Calculated properties

Crystal; Space group; Case; Method; 50% thermal conductivity accumulation frequency [cm⁻¹]; 90% thermal conductivity accumulation frequency [cm⁻¹]
RbSnIO₆; #182; for T = 300 K; DFT (r2SCAN); 58; 205
AgInSbSe₄; #74; for T = 300 K; r2SCAN+rVV10; 23; 90
CaBi₂O₄; #12; for T = 300 K; DFT (r2SCAN); 49; 231
KSbO₂; #15; for T = 300 K; DFT (r2SCAN); 41; 330
Zr₂SeS₃; #31; for T = 300 K; r2SCAN+rVV10; 42; 123
Ni3In; P63/mmc; at 300 K; DFT (r2SCAN); 72; 190
CdIn₄P₄S; #160; for T = 600 K; r2SCAN+rVV10; 45; 92
Mg2NF; I41/amd; at 300 K; DFT (r2SCAN); 88; 267
ZnGeAs₂ (zinc germanium arsenide); #115; for T = 600 K; DFT (r2SCAN); 51; 117
Ca3SF3; R-3; at 300 K; DFT (r2SCAN); 76; 174
ScPS₄ (scandium thiophosphate); #2; for T = 600 K; r2SCAN+rVV10; 43; 132
perovskite praseodymium chromite; -; for T = 300 K; r2SCAN+U; 59; 250
Cs₂ZrSe₃; #63; for T = 300 K; r2SCAN+rVV10; 107; 228
Na₄P₂S₆ (sodium hexathiohypodiphosphate); #12; for T = 300 K; DFT (r2SCAN); 46; 147
BaAl(BO₃)F₂ (BABF); #190; for T = 300 K; DFT (r2SCAN); 67; 363
Cd₂Ge₂AsP₃; #5; for T = 600 K; DFT (r2SCAN); 33; 82